Simulation summary

| Crystal | Symmetry | Case | Theory | Remark | Result |
|---|---|---|---|---|---|
| HfNbC2 | R-3m | element: C | r²SCAN, initial state alone | - | average C 1s binding energy in the initial-state approximation 283.55 eV; initial-state ΔE_B of C 1s (max − min over sites) 0.00 eV |
| Ca6Sn2NF | Fm-3m | temperature: 600, carriers: holes, doping: 19 | r²SCAN | - | AMSET peak σS² along the most favorable axis divided by σS² along the least favorable axis at equal p-type doping and 600 K 1.0; dimensionless figure of merit at 600 K, optimized over hole concentration, for an assumed phonon thermal conductivity 0.53; deformation potential constant for holes 3.9 eV; high-frequency dielectric constant used as input to AMSET 14.4; static relative permittivity supplied to AMSET 28.5 |
| BiSb7O19 | Pc | - | r²SCAN | - | computed energy band gap 0.72 eV |
| Ni2Pd3 | P4/m | - | r²SCAN | - | maximum local magnetic moment 1.02 μB; magnetisation μ_0M 0.49 T; abs(P(E_F)) 80 %; energy change from FM to the most stable non-FM ordering 17 meV per magnetic atom |
| ScTa3S6 | P6322 | temperature: 300 | r²SCAN | - | largest principal value of the r2SCAN BTE lattice thermal conductivity tensor at 300 K 28.91 W/mK; directionally averaged lattice thermal conductivity κ_l at 300 K for a monoisotopic composition (Peierls–Boltzmann equation, r2SCAN) 22.23 W/mK; proportion of heat-carrying phonon scattering due to four-phonon interactions in an r2SCAN BTE calculation at 300 K 3.1 %; Λ_50 at 300 K (phonon BTE, r2SCAN) 128.1 nm; a-axis lattice thermal conductivity at 300 K (r2SCAN, phonon BTE) 28.91 W/mK; component of the lattice thermal conductivity tensor along b at 300 K (DFT-r2SCAN, BTE) 28.91 W/mK |
| Rh2B | P42/mnm | - | r²SCAN | - | TDDFT reflectance at 58.4 nm 21.4 %; TDDFT reflectance at 30.4 nm 2.13 %; TDDFT absorption depth at 58.4 nm 5.4 nm; TDDFT absorption depth at 30.4 nm 11.4 nm |
| Tm3As2S3 | Amm2 | - | r²SCAN+rVV10 | 4f moments left out | net spin moment 0.00 Bohr magnetons per atom |
| La3RuON4 | I4/mcm | - | r²SCAN+rVV10 | - | maximum local magnetic moment 0.48 μB; magnetisation μ_0M 0.11 T; abs(P(E_F)) 64 %; energy change from FM to the most stable non-FM ordering 9 meV per magnetic atom |
| MgVO2 | P4/mmm | temperature: 300 | Boltzmann equation in PET-OMat, on a structure that the potential relaxed and DFT didn't | - | ratio of coherences' conductivity κ_C to total lattice thermal conductivity at 300 K (Boltzmann equation, machine-learned force field) 1.02 %; fractional four-phonon scattering rate Γ_4/Γ_tot of heat-carrying phonons at 300 K from the Boltzmann transport equation (BTE) using an ML interatomic potential 12.9 %; thermal-conductivity-weighted median phonon mean free path at 300 K from the BTE with a machine-learning interatomic potential 27.9 nm; lattice thermal conductivity along the a axis at 300 K from the Boltzmann transport equation with a machine learning interatomic potential 27.00 W/mK; b-axis lattice thermal conductivity at 300 K (machine-learned interatomic potential, phonon BTE) 27.00 W/mK; lattice thermal conductivity along [001] at 300 K obtained by solving the BTE with MLIP force constants 23.39 W/mK |
| CuHg2GaSe4 | I-42m | temperature: 300 | HSE06 | - | κ_L along c at 300 K (HSE06, phonon BTE) 1.03 W/mK |
| stannite Cu2HgSiTe4 | I-42m | temperature: 600, bands: hse06, carriers: holes, doping: 19 | r²SCAN's bands fitted to HSE06's (with spin-orbit coupling) | - | band-gap energy of the bands employed, from HSE06 with spin-orbit coupling (SOC) 0.64 eV |
| MnCo4 | I4/mmm | - | r²SCAN | - | maximum local magnetic moment 3.40 μB; magnetisation μ_0M 2.24 T; abs(P(E_F)) 64 %; energy change from FM to the most stable non-FM ordering 123 meV per magnetic atom |